Calculated properties

When substitutional N on the O site (site 1 of 4) in MgNiO7P2 (space group C2) (1-in-21 replacement) is calculated with GAM, the total spin moment per cell is 7 μB and the largest atomic spin magnetic moment is 1.653 μB.
We ran r2SCAN meta-GGA on substitutional Zr on the Hf site (site 1 of 2) in Hf3N8Ti5 (space group R-3m) (x_Zr = 16.7%) and found that its unit-cell parameter a is 3.081 angstrom, its lattice constant c is 60.29 angstrom, its average distance from the dopant site to its 6 nearest neighbors is 2.268 angstrom and its ΔV/V (per-atom volumes) is 0.240 %.
When the Mo4TaTi2W2(100) surface (space group C2/m) (12.7-Å-thick slab) is calculated with DFT-LDA, the density of electronic states g(E) within roughly 0.2 eV on either side of the Fermi level is 0.898 states/eV per atom.
We ran HISS+SOC on the Hf4TiZn5(110) surface (space group P4/mmm) (9.1-Å-thick slab) and found that its calculated energy gap is 0.0 eV.
We ran HSEsol on a neutral C interstitial in Nb5S2 (space group P-1) (28-atom cell) and found that its density of electronic states g(E) within roughly 0.4 eV on either side of the Fermi level is 0.532 states/eV per atom.
We ran HSE06 hybrid DFT on W substituting for Sc (site 2 of 2) in Sc6As5Te (space group C2/m) (1 in 18) and found that its density of electronic states g(E) within roughly 0.4 eV on either side of the Fermi level is 0.196 states/eV per atom.
We ran r2SCAN meta-GGA on CoMoRhTa (space group Fmmm) and found that its bulk modulus K is 263 GPa.
When SbSnTe3 (space group P21/m) is calculated with r2SCAN+rVV10, the density of electronic states g(E) within roughly 0.4 eV on either side of the Fermi level is 0.401 states/eV per atom.